Computed values

We ran SevenNet-0+D3(BJ) (machine-learned potential) on Al2InN3 (Immm) and found that its ΔEf is -0.73 eV atom⁻¹.
When Hf2ZrMg3O9 (P4/mmm, no. 123) is calculated with DFT-r2SCAN (remark: doubtful: it includes the strain energy of another functional's geometry), the ΔEf is -2.77 eV atom⁻¹.
When KSbO2 (C2/c) is calculated with SevenNet-0 (machine-learned potential) (remark: doubtful: it relaxed to a cell whose proportions differ from the given one's by over 8%), the ΔEf is -1.58 eV atom⁻¹.
We ran DFT-PBE on H2SnMoO6 (R-3, no. 148) and found that its ΔEf is -1.25 eV atom⁻¹.
When Fe2CoNi (P4/mmm) is calculated with DFT-PBE (remark: doubtful), the ΔEf is 0.01 eV atom⁻¹.
When Cu4CsS3 (P4/mmm, no. 123) is calculated with PET-OMat-S (machine-learned potential), the ΔEf is -0.42 eV atom⁻¹.
We ran DFT-PBEsol on WLiO3 (Pm-3m, no. 221) and found that its ΔEf is -2.10 eV atom⁻¹.
When Ni6PtMn (P4/mmm, no. 123) is calculated with revTPSS (remark: doubtful: it includes the strain energy of another functional's geometry), the ΔEf is -0.07 eV atom⁻¹.
When Co2Ru3Si10 (I4/mmm) is calculated with SevenNet-l3i5 (machine-learned potential) (remark: doubtful: it relaxed to a cell whose proportions differ from the given one's by over 8%), the ΔEf is -0.43 eV atom⁻¹.
We ran DFT-PBEsol on AuSbAsBr (R3m, no. 160) and found that its ΔEf is -0.04 eV atom⁻¹.
When MnFeSeTe (Pmm2) is calculated with DFT (LDA) (remark: doubtful: it includes the strain energy of another functional's geometry), the ΔEf is -0.15 eV atom⁻¹.
When LuInGa2O6 (P-3m1) is calculated with DFT-r2SCAN (remark: doubtful: it includes the strain energy of another functional's geometry), the ΔEf is -2.55 eV atom⁻¹.
We ran DFT-PBE on GaAu2Sb (Pmn21, no. 31) (remark: doubtful: it includes the strain energy of another functional's geometry) and found that its ΔEf is -0.08 eV atom⁻¹.
When Hf5CN4 (R-3m) is calculated with DFT-PBEsol (remark: doubtful: it includes the strain energy of another functional's geometry), the ΔEf is -1.97 eV atom⁻¹.
When Al4TeSeS2 (P3m1) is calculated with PET-MAD-S 1.6+D3(BJ) (machine-learned potential), the ΔEf is -0.79 eV atom⁻¹.
We ran DFT-PBEsol on BiNbSrKO6 (F-43m, no. 216) and found that its ΔEf is -2.16 eV atom⁻¹.